Computed values

When inverse Heusler Fe2CoSi (space group F-43m, #216) (+1.5% biaxial strain in the (001) plane) is calculated with r²SCAN, the V/N is 11 A^3/atom.
We ran r2SCAN+D3(BJ) on monoclinic CaMgLuWO6 (space group Cm, #8) and found that its mean density of states in a window of roughly ±0.2 eV centred on EF is 0.445 states/eV per atom.
When Hf4PbSiAs6 (space group I-42m) is calculated with r²SCAN, the mean density of states in a window of roughly ±0.4 eV centred on EF is 0.377 states/eV per atom, the VRH shear modulus G is 42.99 GPa, the modulus of elasticity (Hill average) is 114.5 GPa, the elastic constant C11 is 243.6 GPa, the elastic constant C12 is 32.07 GPa and the elastic constant C13 is 63.70 GPa.
When monoclinic Y2Ag2Te3Se (space group Cm, #8) is calculated with r²SCAN, the average nearest-neighbor distance around Se (CN = 5) is 2.871 Å and the average nearest-neighbor distance around Te (CN = 5) is 2.992 Å.
When tetragonal MoCoAl2 (space group P4/mmm, #123) is calculated with SevenNet-l3i5 (machine-learned potential) (remark: not the ground state; doubtful: it relaxed to a cell whose proportions differ from the given one's by over 8%), the enthalpy of formation is -0.3 eV/atom.
When tetragonal Y4AgZn (space group P4/mmm, #123) is calculated with r2SCAN+D3(BJ)+SOC, the calculated band gap is 0.0 eV.
When trigonal BeZn2Te3 (space group P3m1, #156) (at 1 GPa) is calculated with HISS, the V/N is 26 A^3/atom.
When tetragonal RuPt2Cd (space group P4/mmm, #123) is calculated with optPBE-vdW, the enthalpy of formation is -0.1 eV/atom.
When Zr8FeNiCo2 (space group P422) is calculated with r2SCAN+rVV10 (remark: doubtful: it includes the strain energy of another functional's geometry), the enthalpy of formation is -0.2 eV/atom.
When trigonal SrCa2Te3 (space group P-3m1, #164) is calculated with PET-OMAD-S (machine-learned potential), the V/N is 33 A^3/atom.
When trigonal TiCrSe2 (space group P-31m, #162) is calculated with PBEsol+SOC (remark: doubtful), the net magnetization is 0.6 μB/atom.
We ran PBEsol on SrLaNaSSe2 (space group Cmcm) and found that its polycrystalline shear wave velocity is 1.924 km s⁻¹ and its Debye characteristic temperature from elastic data is 215.2 K.
We ran HSE06 on rhombohedral Li4ZnN2 (space group R-3m, #166) and found that its calculated minimum direct band gap is 3.112 eV.
When tetragonal Li2MgCdAs2 (space group P-4m2, #115) is calculated with MACE-MPA-0 (machine-learned potential), the V/N is 21 A^3/atom.
When InAl2GaBAs5 (space group Cm) (+1% biaxial strain in the (001) plane) is calculated with HSE06, the lowest optical phonon frequency at Γ (imaginary shown as negative) is 57.90 1/cm.
We ran GFN1-xTB (tight binding) on Ti4ZrN4 (space group I4/m) (-4.5% biaxial strain in the (001) plane) and found that its V/N is 10 A^3/atom.